Computed values

EtOH adsorbed on bare θ-TaN(0001), ending in Ta, not dissociated, surface concentration 1.12E14 cm-2 by rev-vdW-DF2 (remark: the surface is metastable, as it has a lower form; at best metastable, as a reacted form is lower in r2SCAN+rVV10) → min. d(O–Ta), adsorbate O to surface Ta 2.19 Å
AlMe2(OiPr) adsorbed on bare Ta(110), coverage 0.81 per nm², intact by vdW-DF2 (remark: at best metastable, as a reacted form is lower in r2SCAN+rVV10) → min. d(O–Ta), adsorbate O to surface Ta 2.11 Å